Q: What does PBE give for InIr (space group Pm-3m, cubic) (+1% equibiaxial strain in (001))?
A: The near-Fermi-level density of states (DOS, window half-width ≈ 0.2 eV) is 0.564 states/eV per atom, the average electron speed at the Fermi level is 3.463 10⁵ m/s, the strain energy per atom is -1.495 meV per atom and the average in-plane stress (tensile positive) is -0.384 GPa.

Q: What does PBEsol give for MoReTe4 (space group P-6m2)?
A: The near-Fermi-level density of states (DOS, window half-width ≈ 0.2 eV) is 0.574 states/eV per atom, the near-EF spin polarization is 25.36 % and the maximum local spin moment is 0.521 μ_B.

Task: estimate the rev-vdW-DF2 result for TiZrHfN3 (space group P3m1, trigonal) (-1% [0001] uniaxial strain).
Answer: near-Fermi-level density of states (DOS, window half-width ≈ 0.2 eV) 0.348 states/eV per atom

Q: What does r2SCAN give for CoSe (space group P6_3/mmc, hexagonal) (-2.4% [0001] uniaxial strain)?
A: The near-Fermi-level density of states (DOS, window half-width ≈ 0.2 eV) is 0.819 states/eV per atom, the strain energy per atom is 3.129 meV per atom and the uniaxial stress (tension positive) is -3.006 GPa.

Q: What does revPBE give for CuO (space group P42/mmc) (+1% biaxial strain in the (001) plane)?
A: The near-Fermi-level density of states (DOS, window half-width ≈ 0.2 eV) is 0.564 states/eV per atom, the average electron speed at the Fermi level is 2.928 10⁵ m/s, the strain energy per atom is 1.083 meV per atom and the average in-plane stress (tensile positive) is 1.762 GPa.

Task: estimate the RPBE result for Ni2Ir3Ag (space group P3m1, trigonal) (cell parameters taken from RuIr3Ni2).
Answer: near-Fermi-level density of states (DOS, window half-width ≈ 0.2 eV) 1.244 states/eV per atom, near-EF spin polarization -7.87 % and maximum local spin moment 0.737 μ_B

Q: What does PBE give for Sc4RuZnGa2 (space group R-3m) (-2.25% uniaxial strain along [0001], other dimensions held)?
A: The near-Fermi-level density of states (DOS, window half-width ≈ 0.2 eV) is 0.476 states/eV per atom.

Q: What does PBE give for Si2CGe (space group Pmm2, orthorhombic)?
A: The near-Fermi-level density of states (DOS, window half-width ≈ 0.2 eV) is 0.129 states/eV per atom.

Q: What does r²SCAN+D3(BJ) give for Si (space group Pm-3m) (+2% biaxial strain in the (111) plane, other dimensions held)?
A: The near-Fermi-level density of states (DOS, window half-width ≈ 0.2 eV) is 0.415 states/eV per atom, the average electron speed at the Fermi level is 13.35 10⁵ m/s, the strain energy per atom is 9.321 meV per atom and the average in-plane stress (tensile positive) is 4.571 GPa.

Q: What does r2SCAN give for Ni2Pt3Ru5 (space group P2/m, monoclinic)?
A: The near-Fermi-level density of states (DOS, window half-width ≈ 0.2 eV) is 1.263 states/eV per atom.

Q: What does LDA give for CdCuS2 (space group P-4m2, tetragonal)?
A: The near-Fermi-level density of states (DOS, window half-width ≈ 0.2 eV) is 0.783 states/eV per atom and the average electron speed at the Fermi level is 2.998 10⁵ m/s.

Q: What does PBEsol give for a sheet of Nb2CO2 (-1% biaxial strain in its plane)?
A: The near-Fermi-level density of states (DOS, window half-width ≈ 0.2 eV) is 0.202 states/eV per atom, the strain energy per atom is 4.516 meV per atom and the average in-plane stress (tensile positive) is -4.084 N/m.